DFT results

Compound & Case & Functional & Remark & Result \\
\hline
In-Zn-O in the amorphous phase (In:Zn at. ratio 1:1) & hydroxyl's O at interstitial H (charge -1; with two electrons trapped on metals) & HSE06 ΔSCF on r2SCAN geometries & a learned potential made the glass; most sites may ionize in a larger cell; some sites aren't minima in HSE06; most sites include a lasting rearrangement of the glass; most sites are probably less stable than at charge +1 & 1σ scatter in ΔEB(O 1s) over 16 sites 0.51 eV \\
In-Zn-O in the amorphous phase (In:Zn at. ratio 5:1) & O atom (of those within 4 Å) whose 1s level changes most at an O vacancy (charge +2) & LAK ΔSCF on r2SCAN geometries & not checked against measurements; a learned potential made the glass; some sites aren't minima in HSE06; some sites include a lasting rearrangement of the glass & 1σ scatter in ΔEB(O 1s) over 8 sites 0.31 eV \\